When gaseous WClBr2 (name: dibromochlorotungsten) is calculated with binary-encounter-Bethe (BEB) theory on G0W0 levels//ωB97X-D3(BJ) (remark: not checked against measurements), the total electron ionization (EI) cross-section maximum is 17.4 Å² and the electron energy E$_{max}$ at peak ionization cross section is 63 eV.